DFT results

At the r2SCAN meta-GGA level, orthorhombic MgRh5Al6 (Immm, #71) shows a nearest neighbours (Rh–Al) of 2.56 Å and a nearest neighbours (Mg–Al) of 2.66 Å.
At the r2SCAN+U level, orthorhombic MgCrF5 (Immm, #71) shows a nearest neighbours (Cr–F) of 1.85 Å and a nearest neighbours (Mg–F) of 1.88 Å.
At the r2SCAN meta-GGA level, monoclinic pentamagnesium digallide (C2/c, #15) shows a nearest neighbours (Mg–Ga) of 2.73 Å.
At the r2SCAN meta-GGA level, triclinic Ca20Ge9Si3O44 (P1, #1) shows a nearest neighbours (Si–O) of 1.61 Å, a nearest neighbours (Ge–O) of 1.72 Å and a nearest neighbours (Ca–O) of 2.24 Å.
At the r2SCAN meta-GGA level, monoclinic Li4YSbO6 (C2, #5) shows a nearest neighbours (Sb–O) of 2.00 Å, a nearest neighbours (Li–O) of 2.02 Å and a nearest neighbours (Y–O) of 2.24 Å.
At the r2SCAN+U level, monoclinic Ba3CrU2O9 (Cm, #8) shows a nearest neighbours (Cr–O) of 1.99 Å, a nearest neighbours (U–O) of 2.14 Å and a nearest neighbours (Ba–O) of 2.94 Å.
At the r2SCAN meta-GGA level, orthorhombic CaAuSn (Imm2, #44) shows a nearest neighbours (Au–Sn) of 2.76 Å, a nearest neighbours (Ca–Au) of 3.21 Å and a nearest neighbours (Ca–Sn) of 3.25 Å.
According to r2SCAN meta-GGA, cubic MnNiRuAl (F-43m, #216) has a nearest neighbours (Mn–Ni) of 2.54 Å, a nearest neighbours (Mn–Ru) of 2.54 Å and a nearest neighbours (Ni–Al) of 2.54 Å.
At the r2SCAN+rVV10 level, rhombohedral HgSn2As2 (R-3m, #166) shows a nearest neighbours (Sn–As) of 2.67 Å and a nearest neighbours (Hg–Sn) of 3.12 Å.
At the r2SCAN meta-GGA level, Hf4Ru7As6 (Im-3m) shows a nearest neighbours (Ru–As) of 2.53 Å and a nearest neighbours (Hf–Ru) of 2.86 Å.
At the r2SCAN meta-GGA level, rhombohedral Li4CeY3S8 (R-3m, #166) shows a nearest neighbours (Li–S) of 2.70 Å, a nearest neighbours (Y–S) of 2.74 Å and a nearest neighbours (Ce–S) of 2.82 Å.
According to r2SCAN meta-GGA, orthorhombic BaCu3F9 (Amm2, #38) has a nearest neighbours (Cu–F) of 1.88 Å and a nearest neighbours (Ba–F) of 2.69 Å.
At the r2SCAN meta-GGA level, rhombohedral NiAuSe2 (R-3m, #166) shows a nearest neighbours (Au–Se) of 2.42 Å and a nearest neighbours (Ni–Se) of 2.43 Å.
At the r2SCAN meta-GGA level, tetragonal ZrPd5Al4 (P4/mmm, #123) shows a nearest neighbours (Pd–Al) of 2.59 Å and a nearest neighbours (Zr–Pd) of 2.97 Å.
According to r2SCAN meta-GGA, Ni9Sn2Ge (P4/mmm) has a nearest neighbours (Ni–Ge) of 2.48 Å, a nearest neighbours (Ni–Ni) of 2.48 Å and a nearest neighbours (Ni–Sn) of 2.58 Å.
At the r2SCAN meta-GGA level, tetragonal YAu8Zn4 (I4/mmm, #139) shows a nearest neighbours (Au–Zn) of 2.67 Å and a nearest neighbours (Y–Au) of 3.04 Å.
At the r2SCAN meta-GGA level, Nb3Ru4Al (P4/mmm) shows a nearest neighbours (Ru–Al) of 2.65 Å and a nearest neighbours (Nb–Ru) of 2.68 Å.
At the r2SCAN meta-GGA level, cubic Sc4AgAl12 (Im-3m, #229) shows a nearest neighbours (Ag–Al) of 2.52 Å, a nearest neighbours (Al–Al) of 2.70 Å and a nearest neighbours (Sc–Al) of 2.98 Å.
According to r2SCAN+rVV10, orthorhombic Cs3TlSb2 (Ibam, #72) has a nearest neighbours (Tl–Sb) of 2.99 Å and a nearest neighbours (Cs–Sb) of 3.75 Å.
According to r2SCAN+U, Mn2(SO3)(OH)2 (Pnma) has a nearest neighbours (H–O) of 0.97 Å, a nearest neighbours (S–O) of 1.53 Å and a nearest neighbours (Mn–O) of 2.14 Å.
At the r2SCAN meta-GGA level, cubic Hf3InB (Pm-3m, #221) shows a nearest neighbours (Hf–B) of 2.29 Å and a nearest neighbours (Hf–In) of 3.24 Å.
At the r2SCAN meta-GGA level, orthorhombic YCr2SiC (Cmcm, #63) shows a nearest neighbours (Cr–C) of 1.87 Å, a nearest neighbours (Cr–Si) of 2.45 Å and a nearest neighbours (Y–C) of 2.66 Å.
According to r2SCAN+rVV10, Rb2Pd3P2 (C2) has a nearest neighbours (Pd–P) of 2.27 Å and a nearest neighbours (Rb–Pd) of 3.25 Å.
At the r2SCAN meta-GGA level, TiNi4Ga3 (P4/mmm) shows a nearest neighbours (Ni–Ga) of 2.50 Å and a nearest neighbours (Ti–Ni) of 2.52 Å.
According to r2SCAN+rVV10, cubic Cs2NaYbCl6 (Fm-3m, #225) has a nearest neighbours (Yb–Cl) of 2.58 Å, a nearest neighbours (Na–Cl) of 2.70 Å and a nearest neighbours (Cs–Cl) of 3.74 Å.
At the r2SCAN+U level, Ba2FeIrO6 (P-3m1) shows a nearest neighbours (Fe–O) of 1.96 Å, a nearest neighbours (Ir–O) of 1.96 Å and a nearest neighbours (Ba–O) of 2.84 Å.
According to r2SCAN+rVV10, low-temperature germanium disulfide (Fdd2, #43) has a nearest neighbours (Ge–S) of 2.22 Å.
According to r2SCAN meta-GGA, hexagonal CaMg2In3 (P63/mmc, #194) has a nearest neighbours (In–In) of 2.97 Å, a nearest neighbours (Mg–In) of 3.01 Å and a nearest neighbours (Ca–In) of 3.30 Å.
According to r2SCAN meta-GGA, cubic Sc4Rh7Sb6 (Im-3m, #229) has a nearest neighbours (Rh–Sb) of 2.66 Å and a nearest neighbours (Sc–Rh) of 3.02 Å.
According to r2SCAN meta-GGA, SrAlIO6 (P-31c) has a nearest neighbours (I–O) of 1.88 Å, a nearest neighbours (Al–O) of 1.91 Å and a nearest neighbours (Sr–O) of 2.53 Å.
According to r2SCAN meta-GGA, tetragonal Fe3CoPt12 (P4/mmm, #123) has a nearest neighbours (Fe–Pt) of 2.72 Å and a nearest neighbours (Co–Pt) of 2.74 Å.
At the r2SCAN+rVV10 level, trigonal CaTbInBr6 (P-31c, #163) shows a nearest neighbours (Tb–Br) of 2.81 Å, a nearest neighbours (Ca–Br) of 2.88 Å and a nearest neighbours (In–Br) of 3.25 Å.